First-principles data

## LiZnGe in P-6m2
r2SCAN meta-GGA results
phonon-limited resistivity at 300 K: 18.4 μΩ cm

## lanthanum heptatantalate (LaTa7O19) in Pm
HSE06 hybrid DFT results
calculated least direct gap: 4.45 eV
density: 7.81 g/cm³
energy above competing phases: 27 meV/atom

## CuZnVO4 in Imma
r²SCAN+U results
shear modulus: 58 GPa
Young's modulus: 158 GPa

## Tc3O8 in Pmma
r2SCAN meta-GGA results
formation energy: -1.51 eV/atom

## LiPd2Be15 in P-6m2
r²SCAN with the coupling to phonons results
Sommerfeld coefficient γ in r2SCAN: 7.54 mJ/(mol K²)

## MgPt in Pm-3m, no spin
r²SCAN+rVV10 results
volume: 15.2 Å³/atom

## Ba2BiAlTe3Se2 in Cmc21
r2SCAN meta-GGA results
volume: 34.4 Å³/atom

## zinc tantalate (ZnTa2O6) in Pbcn
r²SCAN with the gap of HSE06, with independent particles results
highest principal refractive index at 532 nm: 2.25

## Sc4Hf2Tc3Al3 in P-3m1, (01-13) surface
r2SCAN meta-GGA results
surface energy: 1.94 J/m2

## Sc3Se4(010) in Cmmm
r2SCAN meta-GGA results
surface energy: 0.53 J/m2

## KCuSe4 in P213
r2SCAN meta-GGA results
net magnetic moment: 0.00 μB/atom

## LiVO3 in P21
r2SCAN meta-GGA results
net magnetic moment: 0.00 μB/atom

## Sc4ZnAl3 in R-3m
r2SCAN meta-GGA results
shear modulus: 48 GPa
Young's modulus: 121 GPa

## PdPt2Se3 in P42/mbc
HSE06 hybrid DFT results
calculated least direct gap: 1.04 eV
calculated band gap with spin-orbit coupling: 0.92 eV
density: 10.24 g/cm³
energy above competing phases: 18 meV/atom

## Hg5Zn7S12 in C2
r²SCANh results
calculated least direct gap: 1.82 eV
calculated band gap with spin-orbit coupling: 1.81 eV
density: 5.83 g/cm³
energy above competing phases: 19 meV/atom

## Li3Zr4Ni4In3Sn in R3m
HSE06 hybrid DFT results
net magnetic moment: 0.00 μB/atom

## LiFePtO4(001) in Imma
r2SCAN meta-GGA results
surface energy: 1.25 J/m2

## MgNb2O4 in Pnnm
r²SCAN+U results
density: 5.83 g/cm³

## Ti3O4 in Pnma
r2SCAN meta-GGA results
density: 5.35 g/cm³
energy above competing phases: -4 meV/atom
cohesive energy: 6.70 eV/atom

## ordered ReSe0.5S1.5(012) in P-1
r²SCAN+rVV10 results
surface energy: 0.74 J/m2

## Y4RuS3(100) in Pm-3m
r2SCAN meta-GGA results
surface energy: 0.70 J/m2

## NdMgSb2(011) in Pbcm
r²SCAN+rVV10 results
work function: 3.83 eV

## Li3SmI6 in C2/m
HSE06 hybrid DFT results
remark: 4f levels left out
calculated band gap: 3.90 eV

## MgSe2 in Pnnm, temperature: 300
r2SCAN meta-GGA results
lattice thermal conductivity along c at 300 K by the Boltzmann equation in r2SCAN: 8.88 W/(m K)

## Hf3S4 in Cmmm
r2SCAN meta-GGA results
net magnetic moment: 0.00 μB/atom

## MgSiAs2 in Pna21
r²SCANh results
static dielectric constant: 10.2

## Al6As4O15 in P-1
r2SCAN meta-GGA results
net magnetic moment: 0.00 μB/atom

## Th2ScH6 in Immm, spin-orbit: if heavy
the Boltzmann equation for a metal (r²SCAN, scaled by Ziman's formula, with PBEsol's spin-orbit correction) results
phonon-limited resistivity at 77 K by Ziman's formula in r2SCAN, with any correction for spin-orbit coupling: 2.11 μΩ cm

## Zr8N7(100) in P4/mmm
r2SCAN meta-GGA results
surface energy: 1.60 J/m2

## lead pyrotantalate (Pb2Ta2O7) in Cmc21, (010) face
r2SCAN meta-GGA results
surface energy: 0.52 J/m2

## PbSbSeSF in C2/m
HSE06+D3 results
formation energy: -0.95 eV/atom

## CaLa2Th(BO3)4(1-10) in P-1
r2SCAN meta-GGA results
surface energy: 0.84 J/m2